PBEsol gives the band of the O-H stretch of hydrogen-bonded OH bonded to Si (one mode per cell) at the reacting site before the step O-Ru(C5H5)* + HCOOH → O-Ru(O2CH)* + CpH (earlier: RuCp2 binds at O-H and loses Cp as CpH) on α-cristobalite SiO2(101) surface with 4.9 single silanol groups per nm² (1.6 nm² cell) a mean length of the stretching bonds of 0.996 Å.